DFT results

Crystal, Space group, System, Method, Remark, Result
4H-SiC, P63mc, "interstitial N next to interstitial O, 4H polytype, charge +2, spin 1/2, about Cs symmetry, nucleus: C with 1 N at 1.43 Å, 1 O at 1.43 Å and 2 Si at 1.90 Å, 1.43 Å from the atom with the most spin", DFT-HSE06, -, A_iso(¹³C) -12.3 MHz; anisotropic ¹³C HFC A_aniso (A∥ = A_iso + 2A_aniso) 12.3 MHz; ∫(ρ↑ − ρ↓) dV over the atom's Voronoi cell 0.093 electrons; l = 1 component of the spin population in the atom's PAW sphere 0.049 electrons
cubic diamond (C), -, "complex formed by a substitutional O impurity and a C vacancy (O(C)–Va(C)), charge -1, spin 3/2, about Cs symmetry, nucleus: C with 4 C at 1.53 to 1.55 Å, 2.34 Å from the atom with the most spin, mean of 2 alike", PBEsol on HSE06 geometries, the ground state is unsure, A_iso(¹³C) 13.2 MHz; anisotropic ¹³C HFC A_aniso (A∥ = A_iso + 2A_aniso) 1.35 MHz; ∫(ρ↑ − ρ↓) dV over the atom's Voronoi cell 0.036 electrons